Computed values

## triclinic K2FeSnCl6 (space group P-1, #2)
r2SCAN+U+rVV10 results
E_hull: 46 meV per atom
D_calc: 2.86 g/cm^3
formation energy E_f calculated with spin–orbit coupling (SOC): -1.587 eV atom⁻¹

## monoclinic Li2Mg3PaSe6 (space group C2/m, #12)
r²SCAN results
E_hull: 1 meV per atom
atomization energy per atom: 4.00 eV atom⁻¹
D_calc: 5.04 g/cm^3
formation energy E_f calculated with spin–orbit coupling (SOC): -1.514 eV atom⁻¹